Computed values

intermetallic HfPdCu (P4/mmm, no. 123) by MACE-MPA-0 (machine-learned potential) → bulk modulus 141 GPa
intermetallic YAgSn (P63mc, no. 186), (10-10) facet, d_slab = 8.1 Å by DFT (r2SCAN) → average nearest-neighbor distance 2.905 angstrom, slab thickness d between the centres of the outermost atoms 6.853 angstrom, minimum interatomic distance 2.809 angstrom
YbRu2Si2 (ytterbium ruthenium silicide) (I4/mmm, no. 139), (100) facet, d_slab = 4.1 Å by DFT (r2SCAN) → calculated bandgap 0.00 eV
YCuBC (P4/nmm), (100) surface, 8.9 Å film by DFT (r2SCAN) → average nearest-neighbor distance 1.870 angstrom, slab thickness d between the centres of the outermost atoms 7.127 angstrom, minimum interatomic distance 1.408 angstrom